First-principles data

| Crystal | Space group | Functional | Remark | Enthalpy of mixing ΔH_mix with respect to pure P63/mmc magnesium and P63/mmc aluminum [meV per atom] |
|---|---|---|---|---|
| MgAl | Pmma | LDA | doubtful: it includes the strain energy of another functional's geometry | -6.810 |